Calculated properties

compound; symmetry; case; functional; remark; Sc 2p BE shift referenced to the scandium-on-aluminum defect with charge 0 [eV]
wurtzite AlN; P63mc; O on N's site next to Sc on Al's site, charge +1, atom: Sc with 3 N at 2.02 to 2.06 Å and 1 O at 2.10 Å, part of the defect; HSE06 ΔSCF on r2SCAN geometries; such values missed their lab check, which had only other elements; 1.13